DFT results

Si substituting for C close to the interface between Al2O3 and 4H-SiC(0001), C-face 4H-SiC (000-1) with Al2O3, interface 2, site 0.5 Å inside the 4H-SiC bonded to 1 O atoms and 3 Si atoms by r2SCAN (remark: one site in one model; shallow levels aren't counted; involves a charge that breaks a bond of the interface's own) → stable charge with the Fermi level at the VBM of 4H-SiC 1 e, stable charge with the Fermi level at the CBM of 4H-SiC -2 e
P-on-Si substitutional center near the interface of SiO2 with the polar basal planes of 4H-SiC, d = 0.8 Å into 4H-SiC, interface 1: SiO2/Si-face 4H-SiC(0001) by HISS (remark: one site in one model; shallow levels aren't counted) → stable charge with the Fermi level at the VBM of 4H-SiC 1 e, stable charge with the Fermi level at the CBM of 4H-SiC -1 e